According to r²SCAN, the (001) face of tetragonal LaPd2Si2 (space group #139) (terminated by half a layer of La over Si) has a workfunction of 2.3 eV. At the r²SCAN level, the (110) face of cubic Cr3IrN (space group #221) (terminated by 2 Cr over CrIrN) shows a workfunction of 4.4 eV. At the r²SCAN level, the (101) face of tetragonal URuSb2 (space group #129) (terminated by Sb over RuSb) shows a workfunction of 4.4 eV. At the r²SCAN level, the (110) face of tetragonal CaRh2In2 (space group #127) (terminated by half a layer of Ca over RhIn) shows a workfunction of 2.6 eV. At the r²SCAN level, the (001) face of tetragonal Si3C (space group #115) (terminated by Si over C) shows a workfunction of 4.7 eV. According to r²SCAN, the (100) face of monoclinic Tb2Mo3Si4 (space group #14) (terminated by Si over Tb) has a workfunction of 4.1 eV. According to r²SCAN, the (0001) face of hexagonal Tb5Si3B (space group #193) (terminated by Tb2B over Tb3Si3) has a workfunction of 2.2 eV. According to r²SCAN, the (001) surface of YCoNiSi2 (space group I-4m2) (ending in Si over CoNi) has a workfunction of 4.7 eV. According to r²SCAN, the (01-12) surface of Ba2Ta15O32 (space group R-3) (ending in 2 O over O) has a workfunction of 4.0 eV. According to r2SCAN+U, the (110) face of tetragonal Co2IrO6 (space group #136) (terminated by O (out of 3 O) over 2 O (out of 3 O) and Co4Ir2O6) has a workfunction of 6.6 eV. At the r²SCAN level, the (001) face of tetragonal CeOs4B4 (space group #86) (terminated by Os2B2 over Ce) shows a workfunction of 4.2 eV. According to r²SCAN, the (001) face of monoclinic Ir2Al9 (space group #14) (terminated by Al over 3 Al) has a workfunction of 4.0 eV.